Simulation summary

rev-vdW-DF2 gives the band of the antisymmetric B-H stretch of BH2 bonded to B and N (2 modes per cell) at the reacting site after the step N-H* + B2H6 → N-B2H5* + H2 on β-Si3N4(0001) with 6.0 NH2/nm² and 6.0 NH/nm² (1.5 nm² surface cell) (remark: not checked against measurements; the product may have lower forms) an infrared intensity (per cell, field normal to the surface) of 1.8 km/mol.
PBEsol predicts that the band of the bend of CH bonded to two C, Pt and Ru (mixed with the twist of CH2 bonded to C and Ru; the 3rd highest in wavenumber of 8 such; one mode per cell) at the reacting site after the step Pt(MeCp)Me3 → C9H15Pt* + H* (Pt(MeCp)Me3 dissociates at a C-H bond of the ring's methyl) on bare (0001)-oriented Ru (1.0 nm² surface cell) (remark: not checked against measurements; the product may have lower forms) has an infrared intensity (per cell, field normal to the surface) of 0.0 km/mol.
PBEsol predicts that the band of the rock of CH3 bonded to Si (the highest in wavenumber of 3 such; 3 modes per cell) at the reacting site after the step O-H* + SiMe3(NMe2) → O-SiMe3* + HNMe2 on hydroxylated monoclinic ZrO2(001) slab carrying 7.5 bridging OH groups per square nanometer (1.1 nm² surface cell) (remark: not checked against measurements; the product may have lower forms) has an infrared intensity (per cell, field normal to the surface) of 14 km/mol.
r2SCAN+rVV10 predicts that the band of the symmetric C-H stretch of CH3 bonded to Si (3 modes per cell) at the reacting site before the step O-SiMe3* + Al2Me6 → O-Al2Me5* + SiMe4 (earlier: SiMe3(NMe2) binds at O-H and loses NMe2 as HNMe2) on α-cristobalite SiO2(101) surface with 4.9 single silanol groups per nm² (1.6 nm² surface cell) (remark: not checked against measurements) has an infrared intensity (per cell, field normal to the surface) of 2.2 km/mol.
PBEsol predicts that the band of the Hf-N stretch of N bonded to two C and Hf (mixed with the rock of CH3 bonded to C; 3 modes per cell) at the reacting site after the step Si-H* + Hf(NEtMe)4 → Si-Hf(NEtMe)3* + HNEtMe on Si(100)-(2×1) with the dangling bond of each dimer atom saturated by H (1.2 nm² surface cell) (remark: not checked against measurements; the product may have lower forms) has an infrared intensity (per cell, field normal to the surface) of 3.2 km/mol.
PBEsol predicts that the band of the Mo-O stretch of OH bonded to Mo (one mode per cell) at the reacting site after the step O-MoO2Cl* + H2O → O-MoO2(OH)* + HCl (earlier: MoO2Cl2 binds at O-H and loses Cl as HCl) on hydroxylated monoclinic HfO2(-111) slab carrying 2.3 bridging and 2.3 terminal OH groups per square nanometer (1.3 nm² surface cell) (remark: not checked against measurements; the product may have lower forms) has an infrared intensity (per cell, field normal to the surface) of 89 km/mol.
rev-vdW-DF2 gives the band of the Si-Cl stretch of Cl bonded to Si (one mode per cell) at the reacting site before the step Cl* + H* → HCl(g) (at neighbouring atoms of two dimers in one row (Si-Cl and Si-H)) on otherwise clean Si0.25Ge0.75(001)-2×1 (2.5 nm² surface cell) (remark: not checked against measurements) an infrared intensity (per cell, field normal to the surface) of 22 km/mol.
r2SCAN+rVV10 predicts that the band of the bend of OH bonded to two Al (the highest in wavenumber of 3 such; 2 modes per cell) at the reacting site after the step O-H* + (O)2HfCl2* → (O)3HfCl* + HCl (earlier: HfCl4 binds at O-H and loses Cl as HCl, then the grafted group loses Cl as HCl to another O-H) on surface-hydroxylated α-Al2O3(0001) with bridge-bonded OH at an areal density of 15.3 nm⁻² (1.4 nm² surface cell) (remark: not checked against measurements; the product may have lower forms) has an infrared intensity (per cell, field normal to the surface) of 6.6 km/mol.
r2SCAN+rVV10 predicts that the band of the antisymmetric Hf-Cl stretch of Cl bonded to Hf (mixed with the antisymmetric In-O stretch of OH bonded to three In; the lower in wavenumber of 2 such; one mode per cell) at the reacting site after the step O-H* + HfCl4 → O-HfCl3* + HCl on hydroxylated bixbyite In2O3(111), with 3.4 bridging OH per nm² (1.8 nm² cell) (remark: not checked against measurements; the product may have lower forms; less sure, as it couples to atoms that were held) has an infrared intensity (per cell, field normal to the surface) of 1.2 km/mol.
rev-vdW-DF2 gives the band of the antisymmetric Al-N stretch of N bonded to three Al and Si (mixed with the Si-C stretch of CH3 bonded to Al and Si; the lower in wavenumber of 2 such; one mode per cell) at the reacting site after the step SiMe3(NMe2) → SiMe3* + NMe2* on pristine AlN(10-10) (0.9 nm² surface cell) (remark: not checked against measurements; the product may have lower forms) an infrared intensity (per cell, field normal to the surface) of 1.4 km/mol.
r2SCAN+rVV10 gives the band of the umbrella of CH3 bonded to Si (one mode per cell) at the reacting site before the step Cl* + SiMe3* → SiMe3Cl (earlier: SiMe3Cl dissociates at its bond to Cl) on bare (110)-oriented Mo (1.1 nm² surface cell) (remark: not checked against measurements) an infrared intensity (per cell, field normal to the surface) of 1.9 km/mol.
r2SCAN+rVV10 predicts that the band of the torsion of OH bonded to Ga (the highest in wavenumber of 3 such; one mode per cell) at the reacting site after the step O-H* + MoO2Cl2 → O-MoO2Cl* + HCl on GaAs(110) fully covered with Ga–OH and As–H groups (one adsorbate per top-layer Ga or As) (1.4 nm² surface cell) (remark: not checked against measurements; the product may have lower forms) has an infrared intensity (per cell, field normal to the surface) of 14 km/mol.
r2SCAN+rVV10 predicts that the band of the W-O stretch of O bonded to Ga and W (mixed with the Ga-O stretch of O bonded to Ga and W; one mode per cell) at the reacting site before the step O-WF5* + H2O → O-WF4(OH)* + HF (earlier: WF6 binds at O-H and loses F as HF) on amorphous InGaZnO4 with a surface OH density of 6.9 nm⁻² (1.2 nm² surface cell) (remark: not checked against measurements; one small patch, and a learned potential made the glass) has an infrared intensity (per cell, field normal to the surface) of 33 km/mol.
PBEsol gives the band of the Hf-N stretch of NH bonded to Ga and Hf (mixed with the Ga-N stretch of NH bonded to Ga and Hf; one mode per cell) at the reacting site after the step N-H* + HfCl4 → N-HfCl3* + HCl on GaN(10-10) fully covered with Ga–NH2 and N–H groups (one adsorbate per top-layer Ga or N) (1.0 nm² surface cell) (remark: not checked against measurements; the product may have lower forms) an infrared intensity (per cell, field normal to the surface) of 45 km/mol.
r2SCAN+rVV10 gives the band of the antisymmetric C-H stretch of CH3 bonded to N (the higher in wavenumber of 2 such; 11 modes per cell) at the reacting site after the step Hf(NMe2)4 → Hf(NMe2)3* + NMe2* on clean p(2×2)-reconstructed Ge(100) surface with asymmetric dimers (1.3 nm² surface cell) (remark: not checked against measurements; the product may have lower forms) an infrared intensity (per cell, field normal to the surface) of 31 km/mol.
rev-vdW-DF2 predicts that the band of the symmetric Co-C stretch of CH bonded to two C and Co (one mode per cell) at the reacting site after the step CoCp(CO)2 → Co(C5H5)(CO)* + CO* on bare (111)-oriented Rh (1.0 nm² surface cell) (remark: not checked against measurements; the product may have lower forms) has an infrared intensity (per cell, field normal to the surface) of 0.8 km/mol.
rev-vdW-DF2 gives the band of the bend of OH bonded to Hf and La (mixed with the bend of OH bonded to three La; one mode per cell) at the reacting site after the step O-HfCl3* + H2O → O-HfCl2(OH)* + HCl (earlier: HfCl4 binds at O-H and loses Cl as HCl) on hydroxylated h-La2O3(0001) slab carrying 10.0 OH groups per nm² (1.2 nm² surface cell) (remark: not checked against measurements; one of several forms of this termination; the product may have lower forms; less sure, as it couples to atoms that were held) an infrared intensity (per cell, field normal to the surface) of 21 km/mol.
r2SCAN+rVV10 gives the band of the torsion of SH2 bonded to Zn (one mode per cell) at the reacting site after the step S-H* + MoO2Cl2 → S-MoO2Cl* + HCl on (110) face of zinc-blende ZnS covered with one H2S per outermost zinc atom, with one in three molecules dissociated into SH and H (1.2 nm² surface cell) (remark: not checked against measurements; the product may have lower forms; less sure, as it couples to atoms that were held) an infrared intensity (per cell, field normal to the surface) of 2.3 km/mol.
PBEsol gives the band of the antisymmetric Si-H stretch of SiH2 bonded to Si (one mode per cell) at the reacting site after the step Si2H6(g) → Si2H5* + H* (at the two atoms of one dimer (bare Si and bare Si)) on clean 2×1-reconstructed Si0.75Ge0.25(001) surface (2.4 nm² surface cell) (remark: not checked against measurements; the product may have lower forms) an infrared intensity (per cell, field normal to the surface) of 14 km/mol.
rev-vdW-DF2 gives the band of the antisymmetric deformation of CH3 bonded to N (the lower in wavenumber of 2 such; one mode per cell) at the reacting site after the step SiMe3* → SiMe2* + Me* (earlier: SiMe3(NMe2) dissociates at its bond to NMe2) on bare Ir(111) (1.0 nm² cell) (remark: not checked against measurements; the product may have lower forms) an infrared intensity (per cell, field normal to the surface) of 0.0 km/mol.
r2SCAN+rVV10 predicts that the band of the antisymmetric deformation of CH3 bonded to Si (mixed with the antisymmetric deformation of CH3 bonded to N; 7 modes per cell) at the reacting site after the step SiMe3(NMe2) → SiMe3* + NMe2* on pristine InP(110) (1.5 nm² surface cell) (remark: not checked against measurements; the product may have lower forms) has an infrared intensity (per cell, field normal to the surface) of 5.2 km/mol.